Computed values

| formula | symmetry | method | result |
|---|---|---|---|
| C13H9Cl2N5OS2 | P-1 | r2SCAN+rVV10 | electron occupation of the 2p subshell per carbon atom 2.6; C 2p-band center vs. VBM (occupied states) -5.15 eV; electron occupation of the 1s subshell per hydrogen atom 0.7; H 1s-band center vs. VBM (occupied states) -5.85 eV; electron occupation of the 2p subshell per oxygen atom 4.5; O 2p-band center vs. VBM (occupied states) -3.27 eV |
| Ba5Si2Te | I4/mcm | DFT (r2SCAN) | electron occupation of the 5p subshell per barium atom 6.0; Ba 5p-band center vs. EF (occupied states) -14.66 eV; electron occupation of the 3p subshell per silicon atom 4.0; Si 3p-band center vs. EF (occupied states) -1.78 eV; electron occupation of the 5s subshell per tellurium atom 1.9; Te 5s-band center vs. EF (occupied states) -12.08 eV |
| VPd6Bi | P4/mmm | DFT (r2SCAN) | electron occupation of the 6p subshell per bismuth atom 3.0; Bi 6p-band center vs. EF (occupied states) -4.59 eV |
| Sc2RuZn2 | I4/mmm | DFT (r2SCAN) | electron occupation of the 3d subshell per scandium atom 2.0; Sc 3d-band center vs. EF (occupied states) -2.21 eV; electron occupation of the 4d subshell per ruthenium atom 7.5; Ru 4d-band center vs. EF (occupied states) -2.42 eV; electron occupation of the 3d subshell per zinc atom 10; Zn 3d-band center vs. EF (occupied states) -7.82 eV |
| (S8)3(PBr3) | R3m | r2SCAN+rVV10 | electron occupation of the 3p subshell per phosphorus atom 2.7; electron occupation of the 3p subshell per sulfur atom 4.1; electron occupation of the 4p subshell per bromine atom 5.2; Br 4p-band center vs. VBM (occupied states) -2.68 eV |
| Sr3RhSn3 | C2/m | DFT (r2SCAN) | electron occupation of the 4d subshell per rhodium atom 8.6; Rh 4d-band center vs. EF (occupied states) -2.02 eV; electron occupation of the 5s subshell per tin atom 1.6; Sn 5s-band center vs. EF (occupied states) -7.26 eV; electron occupation of the 5p subshell per tin atom 3.4; Sn 5p-band center vs. EF (occupied states) -1.98 eV |
| BaNi2Ge2 | Pnma | DFT (r2SCAN) | electron occupation of the 4p subshell per germanium atom 3.3; Ge 4p-band center vs. EF (occupied states) -3.07 eV |
| Ca2AcBiO6 | R3 | DFT (r2SCAN) | electron occupation of the 6s subshell per bismuth atom 1.0; Bi 6s-band center vs. VBM (occupied states) -7.97 eV; electron occupation of the 6p subshell per bismuth atom 1.2; Bi 6p-band center vs. VBM (occupied states) -3.33 eV; electron occupation of the 6d subshell per actinium atom 1.2; Ac 6d-band center vs. VBM (occupied states) -1.91 eV |
| C12H8CdN8S2 | P-1 | r2SCAN+rVV10 | electron occupation of the 4d subshell per cadmium atom 10; Cd 4d-band center vs. VBM (occupied states) -6.83 eV; electron occupation of the 2p subshell per carbon atom 2.6; C 2p-band center vs. VBM (occupied states) -5.11 eV; electron occupation of the 2p subshell per nitrogen atom 3.4; N 2p-band center vs. VBM (occupied states) -4.23 eV |
| Ba2Au6AlGe | Immm | DFT (r2SCAN) | electron occupation of the 5p subshell per barium atom 6.0; Ba 5p-band center vs. EF (occupied states) -14.23 eV; electron occupation of the 5d subshell per gold atom 9.8; Au 5d-band center vs. EF (occupied states) -4.68 eV; electron occupation of the 3p subshell per aluminum atom 2.9; Al 3p-band center vs. EF (occupied states) -3.40 eV |
| La2Ag4Ga3Sn | P-4m2 | DFT (r2SCAN) | electron occupation of the 5p subshell per tin atom 2.8; Sn 5p-band center vs. EF (occupied states) -2.99 eV |
| C16H12Cl4N2O2 | C2/c | r2SCAN+rVV10 | electron occupation of the 2p subshell per carbon atom 2.6; C 2p-band center vs. VBM (occupied states) -5.70 eV; electron occupation of the 1s subshell per hydrogen atom 0.6; H 1s-band center vs. VBM (occupied states) -6.60 eV; electron occupation of the 2p subshell per oxygen atom 4.7; O 2p-band center vs. VBM (occupied states) -3.35 eV |